First-principles data

Formula  Symmetry  Functional  Reflectance at 450 nm [%]  Reflectance at 550 nm [%]  Reflectance at 633 nm [%]  Reflectance at 650 nm [%]
MgAg6Sn2  P4_2/mnm  r2SCAN  66  68  71  71
LaIrInGa4  P4/mmm  r2SCAN  51  48  58  59
TaTe2  R-3m  r2SCAN+rVV10  27  29  38  40
La8Al2Si  C2/m  r2SCAN  62  63  63  63
BaScMgSn2  I-4m2  r2SCAN  45  41  45  45
TaNbNi  Fddd  r2SCAN  56  57  59  60
La5YAu6  Immm  r2SCAN  47  68  58  57
Mg8Rh4B  Fd-3m  r2SCAN  58  58  60  60
CrRh2Ir  P4/mmm  r2SCAN  69  72  73  74
SrNi2Al9  P6/mmm  r2SCAN  64  67  64  64
HfRh3Zn2  P-3m1  r2SCAN  49  50  53  53
Th3Au2Si4  C2/m  r2SCAN  45  48  54  55